DFT results

Task: estimate the HSE06 result for a near-interfacial As-centered dangling bond (back-bond atoms: 2 Ga) in Al2O3-covered, As-terminated GaAs(001) (in the GaAs, 0.7 Å away from interface 1 with Al2O3, top (001) face, arsenic termination) (remark: one site in one model; a metastable level; this method failed its lab check on Si and SiC).
Answer: E_t − E_v (+1/0), GaAs 1.06 eV, (+1/0) charge transition level below the CBM of GaAs 0.19 eV, E(+1/0) − E_V, with E_V of amorphous Al2O3 5.04 eV, (+1/0) charge transition level below the CBM of amorphous Al2O3 0.40 eV, E_t − E_v (0/-1), GaAs 0.67 eV and (0/-1) charge transition level below the CBM of GaAs 0.58 eV